Computed values

compound  symmetry  system  theory  remark  result
scheelite-type CaMoO4  -  Ca-on-Mo antisite defect (Ca_Mo)  DD-RSH-CAM  -  transition level above valence band (+4/+3) 1.39 eV; transition level below conduction band (+4/+3) 5.41 eV; transition level above valence band (+3/+2) 2.32 eV; transition level below conduction band (+3/+2) 4.49 eV; transition level above valence band (+2/+1) 3.06 eV; transition level below conduction band (+2/+1) 3.75 eV
F2 O3 Te2  P-1  F-site vacancy (V_F), site 2i at 0.39 0.8 0.52  DD-RSH-CAM  further charges may be stable  transition level above valence band (+1/-1) 3.74 eV; transition level below conduction band (+1/-1) 2.10 eV
Cd1 P4 Si2 Zn1  I-4  Cd-site Nd (Nd_Cd)  HSE06  4f levels left out  transition level above valence band (+1/0) 1.86 eV; transition level below conduction band (+1/0) 0.27 eV
Bi1 In1 S3  P2_1/m  Bi-site vacancy (V_Bi)  r²SCAN+rVV10 with HSE06 band edges  -  transition level above valence band (+2/+1) 0.22 eV; transition level below conduction band (+2/+1) 1.75 eV; transition level above valence band (+1/-1) 1.02 eV; transition level below conduction band (+1/-1) 0.95 eV; transition level above valence band (-1/-3) 1.08 eV; transition level below conduction band (-1/-3) 0.89 eV
h-BN  P63/mmc  Al on B's site next to B on N's site  HSE06  Al_B–B_N(+3) may not be converged  transition level above valence band (+3/+2) 0.63 eV; transition level below conduction band (+3/+2) 4.92 eV
wurtzite BeO  -  Be-site B (B_Be)  r²SCAN  -  transition level above valence band (+1/-1) 6.63 eV; transition level above valence band (-1/-3) 7.63 eV
baddeleyite-type HfO2  -  Hf-site Pb (Pb_Hf)  DD-RSH-CAM  -  transition level above valence band (0/-2) 3.75 eV; transition level below conduction band (0/-2) 3.12 eV
rutile TiO2  P4_2/mnm  Ti-site Na (Na_Ti)  r²SCAN with HSE06 band edges  further charges may be stable  transition level above valence band (+1/-3) 0.54 eV; transition level below conduction band (+1/-3) 2.84 eV
Ag2CdO4  I41/a  Cd vacancy  r²SCAN with HSE06 band edges  further charges may be stable  transition level above valence band (+2/0) 0.68 eV; transition level below conduction band (+2/0) 1.47 eV; transition level above valence band (0/-2) 1.03 eV; transition level below conduction band (0/-2) 1.12 eV
Ba1 Ca5 Te6  C2/m  Ba-site K (K_Ba)  DD-RSH-CAM  -  transition level above valence band (0/-1) 0.05 eV; transition level below conduction band (0/-1) 2.64 eV
cubic antiperovskite K3OI  -  I-on-O antisite defect (I_O)  HSE06  -  transition level above valence band (+1/0) 2.30 eV; transition level below conduction band (+1/0) 0.08 eV
Al1 F6 Ga1  R-3  Al-site Mg (Mg_Al)  r²SCAN with HSE06 band edges  further charges may be stable  transition level above valence band (0/-1) 3.08 eV; transition level below conduction band (0/-1) 5.84 eV